- OH-terminated α-quartz SiO2(0001) (9.7 geminal silanols/nm²), etch step (*O)2Si(OH)2 + H2O(g) → (*O)Si(OH)3 + *OH (H2O breaking the Si-O back bond), 1.44 nm² cell: HSE06-D3(BJ)//r²SCAN+rVV10 (remark: not checked against measurements) adsorption energy of the unreacted molecule (negative = exothermic) -0.52 eV, ΔE_rxn (separated reactants → product) 0.37 eV, reaction energy ΔE = E(product) − E(separated reactants), most favorable site found 0.19 eV
- InGaZnO4 with an amorphous structure, Ga atom (with a share of the trapped electrons; neighbours O at 1.85, 1.90 and 1.95 Å; nearest metal In at 2.68 Å; 1.79 Å from the defect) at an O vacancy (charge 0; the missing O was bonded to 1 In, 1 Ga and 2 Zn; nearest metals Ga at 1.8 Å, In at 2.3 Å, Zn at 2.5 Å, Zn at 2.5 Å and Zn at 3.2 Å): HSE06 ΔSCF on r²SCAN geometries (remark: not checked against measurements; a learned potential made the glass) Ga 2p core-level binding energy shift relative to the Ga average in the defect-free film 0.09 eV
- Si-I, copper substitutional, charge 0, spin 1/2, about Cs symmetry, nucleus: Si with 4 Si at 2.35 to 2.36 Å, 3.86 Å from the atom with the most spin, mean of 2 alike: HSE (remark: not the lowest state that a search found; not HSE06's ground state; may be spin-contaminated; sensitive to the k-mesh) integrated spin magnetization in the atom's Voronoi volume 0.030 electrons, s-orbital spin population in the atom's PAW sphere 0.002 electrons, p-projected spin magnetization within the atom's PAW sphere 0.013 electrons, d-orbital spin population in the atom's PAW sphere 0.001 electrons
- beta-Si3N4, boron–carbon defect pair (B_Si–C_N), charge +2, C1 symmetry, local vibrational mode: the 2nd highest of 3: r²SCAN harmonic frequency 1191 cm^-1, harmonic wavenumber ν̃ after ¹¹B → ¹⁰B isotope substitution of the defect boron atom 1223 cm^-1, mode wavenumber in the harmonic approximation (one N 1.47 Å from the defect's B labelled as ¹⁵N rather than ¹⁴N) 1184 cm^-1
- Mo (space group Im-3m, cubic), Mo-site Re at the energy barrier top for 1/2[1-11] shear on (110): PBEsol on r²SCAN geometries (remark: not checked against measurements) ΔE_seg (site adjacent to the fault plane, nearest position, negative = segregation favored) -0.125 eV
- isolated system of one neutral niobium atom and one neutral antimony atom, lowest electronic state found, classical scattering by the repulsive part of the potential, by centre-of-mass energy: scalar-relativistic Hartree-Fock (remark: not checked against measurements) σ_MT(E = 100 eV) 5.61 Å², σ_MT(E = 300 eV) 3.45 Å², σ_MT(E = 1000 eV) 1.89 Å², σ_MT(E = 3000 eV) 1.02 Å²
- Mo solute at the (11-22)[1-100] symmetrical tilt grain boundary in hcp Ru, one solute atom per 0.95 nm²: RPBE (remark: the same calculation in r2SCAN missed its lab check) solute binding energy at the most stable site relative to a substitutional site in bulk Ru, negative if bound -0.14 eV
- hydroxylated (-111) surface of monoclinic HfO2 with 2.3 terminal OH/nm² and 2.3 bridging OH/nm², band of the O-H stretch of hydrogen-bonded OH bonded to two Hf (2 modes per cell) at the reacting site before the step O-H* + HfCl4 → O-HfCl3* + HCl, 1.3 nm² cell: GGA-PBEsol (remark: such values missed their lab check in r2SCAN+rVV10) intensity-weighted band centre (harmonic) 2686 cm^-1
- hydroxyl-terminated α-Al2O3(0001) (15.3 μ-OH/nm²), band of the bend of CH bonded to two C and Hf (the 8th highest in wavenumber of 8 such; one mode per cell) at the reacting site after the step O-H* + Hf(MeCp)2Me(OMe) → O-Hf(MeCp)2(OMe)* + CH4, 1.4 nm² cell: r²SCAN+rVV10 (remark: not checked against measurements; the product may have lower forms) out-of-plane IR intensity per cell 9.7 km/mol
- clean Si(001)-(2×1), reaction H2O(g) → OH* + H* (dissociative adsorption) at the two atoms of one dimer (bare Ge and bare Ge), 2.36 nm² cell: HSE06-D3(BJ)//r²SCAN+rVV10 (remark: r2SCAN+rVV10 missed its lab check on barriers) apparent barrier referenced to separated reactants 0.34 eV, reverse barrier height E_b,rev 1.50 eV
- ZrCl4 on rutile SnO2(110) with a fluorinated surface of 4.7 terminal and 4.7 bridging F per nm², coverage 0.78 per nm², intact: ωB97M-V//r²SCAN+rVV10 (remark: not checked against measurements; partly dissociated, with a bond stretched by over 18%; depends on the slab's thickness; a bond of the surface opens) E_ads (negative for stable adsorption) -1.52 eV
- gas-phase reaction RuH2(PF3)4 → RuH2(PF3)3 + PF3: ωB97M-V//PBE0-D3(BJ) (remark: this method missed its lab check) ΔH_r(T = 298 K) 182.6 kJ/mol
- cuprite Cu2O, hydrogen–hydrogen defect pair (H_i–H_i), charge 0, C1 symmetry, local vibrational mode: the 2nd highest of 6 found about its light atoms, mainly a stretch of Cu-H: PBEsol at r²SCAN's lattice (remark: the structure may be metastable in r2SCAN; the defect has a further local mode, which wasn't calculated; rough, as the stretch pulls hard on its neighbours) harmonic frequency 1476 cm^-1
- Sc-substituted wurtzite GaN (25% cation-site substitution), (0001) film at -3% biaxial strain, one quasi-random Ga36Sc12N48 cell, lowest unconstrained path found for polarization reversal in 48 formula units: GGA-PBEsol (remark: not checked against measurements) energy barrier to polarisation reversal, ΔE_b 100.5 meV per formula unit